CaPb2Te3 (Immm), (010) surface, 9.6 Å film
functional: HSE06 hybrid DFT
computed lowest direct band-gap energy E_dir: 1.853 eV

InAl5N6 (#156), neutral missing nitrogen atom (VN) (site 1 of 6), 48-atom cell, from the pure elements
functional: PET-OMat-S (machine-learned potential)
formation enthalpy: 4.54 eV

NbRhSi (#62), neutral niobium-on-rhodium antisite (NbRh), 24-atom cell, from the pure elements
functional: DFT (PBEsol)
formation enthalpy: 2.13 eV

LaAg3Sb2 (#164), (10-10)-oriented surface, 12.0 Å film
functional: HISS
remark: doubtful: it includes the strain energy of another functional's geometry
specific surface energy: 0.80 J/m^2

Ti2AlC MAX phase
functional: r²SCAN+SOC
near-Fermi-level density of states (DOS, window half-width ≈ 0.4 eV): 0.365 states/eV per atom

Mg3In2Ga (Cmmm), (010) surface, 13.6 Å film
functional: DFT-LDA
work function Φ: 4.07 eV

Sc5Ru4In (#123), (1 0 1)-oriented surface, 9.4 Å film
functional: N12
near-Fermi-level density of states (DOS, window half-width ≈ 0.2 eV): 0.875 states/eV per atom

IrCo2Cu2Al5 (#12), (0 1 0)-oriented surface, 6.0 Å film
functional: DFT (PBEsol)
work function Φ: 4.74 eV